First-principles data

PBEsol on r2SCAN geometries predicts that the coherent twin boundary with (111) as the twin plane in cubic CdTe (cadmium telluride) in F-43m, No. 216 (rotation twin, n = 10×10²⁰ cm⁻³) (remark: not checked against measurements) has a fault energy per unit area of 12.9 mJ/m².
LAK on r2SCAN geometries predicts that an In atom (bonded to 5 O; 3.59 Å from the defect) at interstitial H (charge -1; as a hydroxyl; nearest metals Zn at 2.3 Å, Zn at 2.5 Å, Ga at 2.6 Å, Zn at 2.6 Å and Ga at 2.7 Å) in amorphous InGaZnO4 (remark: such values missed their lab check, which had only other elements; a learned potential made the glass; metals trap two of the electrons, and in HSE06 such forms are almost never as stable as charge +1; the sign means little, as η is near 1) has a C_Q (e²qQ/h) of ¹¹⁵In of -209 MHz.
r2SCAN gives the B_Ga–F_i pair in wurtzite gallium nitride (charge -1, atom: F with 1 B at 1.37 Å, part of the defect) a ground-state partial charge on fluorine from Bader analysis of -0.90 e.
RPBE-D3//r2SCAN+rVV10 predicts that HCl adsorption on Si0.5Ge0.5(100), each dimer OH-terminated at Si and H-terminated at Ge, in an alternating (zigzag) arrangement along the row (associative (non-dissociative) adsorption at 0.82 nm⁻²) (remark: not checked against measurements; one random arrangement of the alloy) has a ΔE_ads (negative means binding) of -0.43 eV.